| Crystal | Case | Functional | Remark | Result |
|---|---|---|---|---|
| Si(100)-(2×1), with one Cl on each dimer atom | etch step (*Si)2(*SiCl)SiCl + CF2(g) → (*Si)2SiCl-CF2-*SiCl (CF2 inserting into the Si-Si dimer bond), 1.18 nm² cell | rev-vdW-DF2//r2SCAN+rVV10 | not checked against measurements | adsorption energy before reaction (negative if bound) -0.11 eV; reaction energy (from the separated reactants to the product) -2.10 eV |
| hydroxylated α-cristobalite SiO2(101) (4.9 OH/nm², single silanols) | etch step (*O)3Si(OH) + HCOOH(g) → (*O)2Si(OCHO)(OH) + *OH (HCOOH breaking the Si-O back bond), 1.63 nm² cell | HSE06-D3(BJ)//r2SCAN+rVV10 with a CCSD(T) cluster correction | not checked against measurements | adsorption energy before reaction (negative if bound) -0.80 eV; reaction energy (from the separated reactants to the product) 0.69 eV |
| clean α-Al2O3(0001) surface | reaction H2S → SH* + H* (dissociative adsorption), 1.37 nm² cell | r2SCAN+rVV10 | not checked against measurements | adsorption energy before reaction (negative if bound) -1.01 eV; reaction energy (from the separated reactants to the product) -1.47 eV; reaction energy (from the separated reactants to the product, at the best site found) -1.61 eV |
| Si0.5Ge0.5(100)-(2×1), with one H on each dimer atom | etch step (*Si)2Ge(OH)2 + H2O(g) → (*Si)Ge(OH)3 + *SiH (H2O breaking the Ge-Si back bond; once the site has reacted with 1 H2O), at the Ge that starts bonded to O at 1.79, O at 1.80, Si at 2.40 and Si at 2.41 Å, whose 2.41 Å bond breaks, 1.22 nm² cell | r2SCAN+rVV10 | not checked against measurements; one random arrangement of the alloy | adsorption energy before reaction (negative if bound) -0.52 eV; reaction energy (from the separated reactants to the product) -0.05 eV |
| Ge(100)-(2×1), with one H on each dimer atom | etch step (*Ge)2(*GeH)GeH + HF(g) → (*Ge)2GeHF + *GeH2 (HF breaking the Ge-Ge dimer bond), 1.28 nm² cell | RPBE//r2SCAN+rVV10 | not checked against measurements | adsorption energy before reaction (negative if bound) 0.02 eV; reaction energy (from the separated reactants to the product) 0.02 eV |